DFT results

orthorhombic CdAlNO in Pmc21 by LDA -> orientationally averaged effective hole mass (harmonic average) 1.024 m_e